Calculated properties

1. CuIn (P6/mmm, No. 191): PET-OMat-S (machine-learned potential) minimum optical phonon frequency ω_min at the Γ point (imaginary modes negative) 57.17 cm-1
2. YAsTe (P4/nmm, No. 129), external pressure of 1.5 GPa: r2SCAN minimum optical phonon frequency ω_min at the Γ point (imaginary modes negative) -53.49 cm-1